Compound & System & Functional & Remark & NQCC C_Q for ¹⁷O [MHz] \\
\hline
InGaZnO4 (amorphous) & O atom (bonded to 1 In, 1 Ga and 2 Zn at 1.84 to 2.14 Å), non-defective cell, melt-quench realization 6 & r2SCAN with semicore states & such values missed their lab check; a learned potential made the glass; the sign means little, as η is near 1 & 2.39 \\